Calculated properties

Formula	Symmetry	Functional	Inversion energy by PBEsol (negative if inverted) [eV]
LaPdBi	F-43m	PBEsol with spin-orbit coupling	0.23